Compound, Symmetry, Case, Method, Remark, Result, experiment
zinc-blende CdTe, F-43m, +1.12% shear strain between [001] and [110], PBEsol, -, calculated band-gap energy 0.6 eV, unstrained CdTe (F-43m): band gap 1.45 eV (bulk)
HfV2In4, I4/mmm, -, r2SCAN, -, calculated band-gap energy 0.0 eV, -
PdRh2Al3, "P-3m1, trigonal", -, r2SCAN, doubtful: the cell and its end members may not have kept one structure, RhAl–PdAl mixing energy (Pm-3m endmembers as reference) 49.22 meV per atom, -
TiNbCoSi2, "I-4m2, tetragonal", -, HSE06, -, calculated band-gap energy 0.0 eV, -
Zr4SnPN2, "P-6m2, hexagonal", -, PBEsol, -, cell volume per atom 16 Å³/atom, -
ZnGaAlS4, "I-4, tetragonal", -, r2SCAN+D3(BJ), -, E_f -1.1 eV/atom, -
CaPd2AsP3, "Imm2, orthorhombic", -1.2% biaxial strain in the (001) plane, PBEsol+DMFT, -, maximum dynamically screened moment of a d shell in the paramagnetic state 0.008 Bohr magnetons; largest instantaneous d-electron local moment 0.710 Bohr magnetons; mass enhancement factor 1.014, -
CaCuGa2Ge, "I4mm, tetragonal", -, MACE-MPA-0 (machine-learned potential), -, incompressibility 59 GPa, -